r2SCAN predicts that H_i in TaSi2 (tantalum disilicide) (P6222) (energetically preferred site, H with 2 Si and 2 Ta neighbors) has a Bader charge of H of -0.62 e and a Bader volume of H of 4.2 Å³. r2SCAN predicts that an extra H atom in amorphous Ta75Si25 (in one cell, at the highest saddle of the easiest endless path, with nearby atoms Ta 1.84, Ta 1.86, Ta 1.86 Å away) (remark: a learned potential made the glass) has a Bader charge of H of -0.67 e, a rough partial volume of H of 2.6 Å³ and a largest displacement of a host atom (one of Ta) of 0.12 Å.